H2O adsorbed on bare Al(111), coverage 0.91 per nm², intact; RPBE; shortest bond from adsorbate O to surface Al: 2.26 Å
EtOH adsorbed on amorphous Al2O3 with 7.2 OH per nm², coverage 0.90 per nm², intact; r2SCAN+rVV10 (remark: one small patch, and a learned potential made the glass; the surface is metastable, as it has a lower form); shortest bond from adsorbate O to surface Al: 1.97 Å; largest change in C-O bond length on adsorption: 0.028 Å; largest change in C-H bond length on adsorption: -0.011 Å
OH adsorbed on Al-terminated θ-CuAl2(001); rev-vdW-DF2; shortest bond from adsorbate O to surface Al: 1.91 Å; O-H bond length within the adsorbate: 0.98 Å
OH adsorbed on bare RuAl(110), coverage 1.00 per nm², intact; rev-vdW-DF2; shortest bond from adsorbate O to surface Al: 1.84 Å
CO<sub>2</sub>(ads) on Al<sub>3</sub>Ti(110) with Al termination; rev-vdW-DF2; shortest bond from adsorbate O to surface Al: 1.85 Å; shortest bond from adsorbate C to surface Ti: 2.30 Å; shortest bond from adsorbate C to surface Al: 2.44 Å; O-C bond length within the adsorbate: 1.32 Å
CH<sub>3</sub>OH on Al/Rh-terminated RhAl(110); rev-vdW-DF2; shortest bond from adsorbate O to surface Al: 2.03 Å; C-H bond length within the adsorbate: 1.10 Å; C-O bond length within the adsorbate: 1.46 Å; O-H bond length within the adsorbate: 0.98 Å